Computed values

According to r2SCAN, ZnNi5Fe4 (space group #47) has a main component Vzz of the EFG tensor at Zn of 2.04 ×10²¹ V/m², an asymmetry parameter η of the Zn EFG tensor of 0.31, a size of the Zn NMR quadrupolar coupling CQ of 6.01 MHz and a highest NQR transition frequency for Zn of 1.77 MHz. At the r2SCAN+rVV10 level, C13H10IN3O7 (space group P-1) shows a main component Vzz of the EFG tensor at I of 109 ×10²¹ V/m², an asymmetry parameter η of the I EFG tensor of 0.03, a size of the I NMR quadrupolar coupling CQ of 1820 MHz and a highest NQR transition frequency for I of 546 MHz. According to r2SCAN, Ca4PS2Cl (space group #139) has a main component Vzz of the EFG tensor at P of -1.83 ×10²¹ V/m², an asymmetry parameter η of the P EFG tensor of 0.00, a main component Vzz of the EFG tensor at S of 0.64 ×10²¹ V/m², an asymmetry parameter η of the S EFG tensor of 0.00, a size of the S NMR quadrupolar coupling CQ of 1.08 MHz and a highest NQR transition frequency for S of 0.538 MHz. At the r2SCAN level, PtNb2Ti (space group #40) shows a main component Vzz of the EFG tensor at Ti of 1.14 ×10²¹ V/m², an asymmetry parameter η of the Ti EFG tensor of 0.14, a size of the Ti NMR quadrupolar coupling CQ of 6.79 MHz and a highest NQR transition frequency for Ti of 1.45 MHz. According to r2SCAN+rVV10, CdNaSbTe3 (space group #11) has a main component Vzz of the EFG tensor at Sb of -7.78 ×10²¹ V/m², an asymmetry parameter η of the Sb EFG tensor of 0.05, a size of the Sb NMR quadrupolar coupling CQ of 102 MHz and a highest NQR transition frequency for Sb of 30.6 MHz. According to r2SCAN+rVV10, GaC3NH12 (space group R3m) has a main component Vzz of the EFG tensor at N of -6.79 ×10²¹ V/m², an asymmetry parameter η of the N EFG tensor of 0.00, a size of the N NMR quadrupolar coupling CQ of 3.35 MHz, a highest NQR transition frequency for N of 2.52 MHz, a main component Vzz of the EFG tensor at Ga of 19.0 ×10²¹ V/m² and an asymmetry parameter η of the Ga EFG tensor of 0.00. According to r2SCAN+rVV10, V2UK3Se6 (space group #12) has a main component Vzz of the EFG tensor at V of -0.52 ×10²¹ V/m², an asymmetry parameter η of the V EFG tensor of 0.11, a size of the V NMR quadrupolar coupling CQ of 0.649 MHz and a highest NQR transition frequency for V of 0.139 MHz. At the r2SCAN level, PdAu5Ga4 (space group C2/m) shows a main component Vzz of the EFG tensor at Pd of 6.98 ×10²¹ V/m², an asymmetry parameter η of the Pd EFG tensor of 0.98, a size of the Pd NMR quadrupolar coupling CQ of 111 MHz and a highest NQR transition frequency for Pd of 29.6 MHz. According to r2SCAN, HgZrAs2O8 (space group #12) has a main component Vzz of the EFG tensor at Zr of -3.91 ×10²¹ V/m², an asymmetry parameter η of the Zr EFG tensor of 0.90, a size of the Zr NMR quadrupolar coupling CQ of 16.6 MHz, a highest NQR transition frequency for Zr of 4.47 MHz, a main component Vzz of the EFG tensor at As of 1.81 ×10²¹ V/m² and an asymmetry parameter η of the As EFG tensor of 0.40. According to r2SCAN, RhCu2Sr3O9 (space group #164) has a main component Vzz of the EFG tensor at Cu of -1.16 ×10²¹ V/m², an asymmetry parameter η of the Cu EFG tensor of 0.00, a size of the Cu NMR quadrupolar coupling CQ of 6.15 MHz, a highest NQR transition frequency for Cu of 3.08 MHz, a main component Vzz of the EFG tensor at Rh of -0.137 ×10²¹ V/m² and an asymmetry parameter η of the Rh EFG tensor of 0.00. At the r2SCAN+rVV10 level, RbGaN4H8 (space group #85) shows a main component Vzz of the EFG tensor at Rb of -0.138 ×10²¹ V/m², an asymmetry parameter η of the Rb EFG tensor of 0.00, a size of the Rb NMR quadrupolar coupling CQ of 0.446 MHz, a highest NQR transition frequency for Rb of 0.223 MHz, a main component Vzz of the EFG tensor at Ga of -1.53 ×10²¹ V/m² and an asymmetry parameter η of the Ga EFG tensor of 0.00. At the r2SCAN level, MnRuGe4 (space group I4/mcm) shows a main component Vzz of the EFG tensor at Mn of -7.59 ×10²¹ V/m², an asymmetry parameter η of the Mn EFG tensor of 0.00, a size of the Mn NMR quadrupolar coupling CQ of 60.5 MHz, a highest NQR transition frequency for Mn of 18.2 MHz, a main component Vzz of the EFG tensor at Ru of -0.33 ×10²¹ V/m² and an asymmetry parameter η of the Ru EFG tensor of 0.00.